According to r²SCAN, Ni incorporated on the Fe sublattice (NiFe) (site 2 of 4) in monoclinic Y3TiFe8 (space group Cm) (1/24 substitution) (remark: doubtful) has a unit cell dimension a of 8.860 Å, a b-axis length of 5.114 Å, a c lattice constant of 8.883 Å, an average bond length at the dopant site (6 nearest neighbors) of 2.616 Å and a relative change in mean atomic volume of -0.034 %.